{"formula": "rock-salt magnesium selenide", "sg": "Fm-3m", "observed": "a = 5.45 Å (rock-salt, 298 K), density 4.21 g/cm³ (rock salt)", "xc": "DFT (PBE)", "lattice constant a [Å]": 5.504, "density [g/cm³]": 4.114, "mean distance to the nearest neighbour [Å]": 2.752, "mean distance from Se to its 6 nearest neighbours [Å]": 2.752}
{"formula": "luzonite-type In0.25Ga0.75As", "case": "cadmium atom occupying a gallium lattice site, 1 in 12", "xc": "DFT (r2SCAN)", "lattice constant a [Å]": 5.801, "mean distance from the doped site to its 4 nearest neighbours [Å]": 2.610, "change in volume per atom [%]": 1.170}